{"compound": "monolayer MoS2", "system": "recoil ejection of S from the surface, kick 25° from the outward normal at a random open azimuth to the S atom, which has 3 S-Mo bonds to the surface and is outermost, 1.40 nm² cell at 0 K", "method": "r2SCAN meta-GGA", "mean length of its S-Mo bonds to the surface (before the kick) [Å]": 2.40, "Bader charge of the kicked S (before the kick) [e]": -0.57, "mean Bader charge of the Mo bonded to it (before the kick) [e]": 1.13}